r2SCAN on HSE06 geometries predicts that a nearest-neighbor W_Hf–Y_Hf pair in m-hafnium(IV) oxide (-1 charge state, S = 1, near-C1 symmetry) has a net spin on all the Hf atoms of 0.09 electrons, a net spin on all the O atoms of 0.46 electrons, a net spin on all the W atoms of 1.46 electrons and a net spin on all the Y atoms of 0.00 electrons.